DFT results

cubic BP, [110] axis strained uniaxially by -3%; CHGNet 0.3.0 (machine-learned potential); lowest ω$_{opt}$(Γ) (< 0 if imaginary): 530.6 1/cm
ordered Cu$_{3}$CrO$_{4}$Br$_{0.5}$Cl$_{0.5}$ (P4mm); LDA; cell volume per atom: 11.7 A^3/atom
ordered Ge$_{0.5}$Si$_{0.5}$O$_{2}$ (Cmmm), [100] axis strained uniaxially by -2%; PBEsol; cell volume per atom: 8.5 A^3/atom
TaCo2Ag (P4/mmm); vdW-DF-cx; cell volume per atom: 13.3 A^3/atom